First-principles data

With PBE, we obtain for RbMgCl3 in P63/mmc a theoretical density of 2.545 g/cc, a nearest-neighbor distance averaged over all atoms of 2.735 Å, an a of 7.227 Å, a lattice constant c of 6.235 Å and an avg. distance from Rb to its 12 NNs of 3.715 Å. As measured, RbMgCl3 (6H, P63/mmc) has a density of 2.77 g/cm³ (single crystal). Calculations on CaFe2As2 in Fmmm with PBE (remark: doubtful) yield a theoretical density of 6.020 g/cc, a nearest-neighbor distance averaged over all atoms of 2.487 Å and an avg. distance from Ca to its 22 NNs of 3.416 Å. With PBE, we obtain for In2GaAlN4 in Pm a theoretical density of 5.909 g/cc, a nearest-neighbor distance averaged over all atoms of 1.991 Å, an a of 5.469 Å, a b lattice parameter of 3.350 Å, a lattice constant c of 5.865 Å and a β (conventional cell) of 90.07 °. Calculations on BiLi9Sb2 in Immm with PBEsol yield a theoretical density of 4.072 g/cc, a nearest-neighbor distance averaged over all atoms of 2.817 Å, an a of 4.628 Å, a b lattice parameter of 6.537 Å, a lattice constant c of 13.88 Å and an avg. distance from Sb to its 8 NNs of 2.818 Å. With r2SCAN, we obtain for AsGaIn4Sb4 in Imm2 a theoretical density of 5.571 g/cc, a nearest-neighbor distance averaged over all atoms of 2.709 Å, an a of 4.515 Å, a b lattice parameter of 22.67 Å, a lattice constant c of 6.355 Å and an avg. distance from As to its 4 NNs of 2.634 Å. With PBEsol, we obtain for CaCd3Ge in P4/nmm a theoretical density of 6.472 g/cc, a nearest-neighbor distance averaged over all atoms of 2.800 Å, an a of 6.177 Å, a lattice constant c of 6.051 Å and an avg. distance from Ge to its 5 NNs of 2.722 Å. With r2SCAN, we obtain for Co3NiSi2 in Pm a theoretical density of 7.694 g/cc, a nearest-neighbor distance averaged over all atoms of 2.297 Å, an a of 4.852 Å, a b lattice parameter of 3.703 Å, a lattice constant c of 7.009 Å and a β (conventional cell) of 91.04 °. With PBEsol, we obtain for CdMg2O4Zn in Pm a theoretical density of 4.681 g/cc, a nearest-neighbor distance averaged over all atoms of 1.990 Å, an a of 5.320 Å, a b lattice parameter of 3.329 Å, a lattice constant c of 5.816 Å and a β (conventional cell) of 90.41 °. Calculations on Ga2SSe2TeTl2 in Fmm2 with PBEsol yield a theoretical density of 6.931 g/cc, a nearest-neighbor distance averaged over all atoms of 2.607 Å, an a of 6.401 Å, a b lattice parameter of 11.45 Å, a lattice constant c of 11.32 Å and an avg. distance from Te to its 2 NNs of 2.638 Å. With PBEsol, we obtain for Mg3CdMnZnO6 in Cm a theoretical density of 4.373 g/cc, a nearest-neighbor distance averaged over all atoms of 1.992 Å, an a of 17.46 Å, a b lattice parameter of 3.321 Å, a lattice constant c of 5.260 Å and a β (conventional cell) of 90.53 °. Calculations on As2H18Na3P in P-3m1 with PBE yield a theoretical density of 1.990 g/cc, a nearest-neighbor distance averaged over all atoms of 1.699 Å, an a of 6.503 Å, a lattice constant c of 6.103 Å, an avg. distance from P to its 6 NNs of 1.509 Å and an avg. distance from As to its 6 NNs of 1.639 Å. With PBEsol, we obtain for Al6As3PSb2 in P31m a theoretical density of 3.747 g/cc, a nearest-neighbor distance averaged over all atoms of 2.457 Å, an a of 7.089 Å, a lattice constant c of 6.732 Å, an avg. distance from P to its 4 NNs of 2.366 Å and an avg. distance from Sb to its 4 NNs of 2.636 Å. With PBEsol, we obtain for Br2ClCsSr in Pm a theoretical density of 3.508 g/cc, a nearest-neighbor distance averaged over all atoms of 3.041 Å, an a of 5.926 Å, a b lattice parameter of 5.564 Å, a lattice constant c of 5.970 Å and a β (conventional cell) of 90.32 °. Calculations on In12P6As3BiSb2 in P1 with PBEsol yield a theoretical density of 5.440 g/cc, a nearest-neighbor distance averaged over all atoms of 2.596 Å, an a of 8.647 Å, a b lattice parameter of 9.646 Å, a lattice constant c of 9.663 Å and an avg. distance from Sb to its 4 NNs of 2.769 Å. Calculations on Cr5S5Te3 in Cm with PBEsol yield a theoretical density of 5.474 g/cc, a nearest-neighbor distance averaged over all atoms of 2.448 Å, an a of 11.38 Å, a b lattice parameter of 6.942 Å, a lattice constant c of 8.341 Å and a β (conventional cell) of 132.3 °. Calculations on Pb2Sb3AsO12 in P312 with PBEsol yield a theoretical density of 6.829 g/cc, a nearest-neighbor distance averaged over all atoms of 2.009 Å, an a of 5.222 Å, a lattice constant c of 10.78 Å, an avg. distance from As to its 6 NNs of 1.881 Å and an avg. distance from Sb to its 6 NNs of 1.996 Å.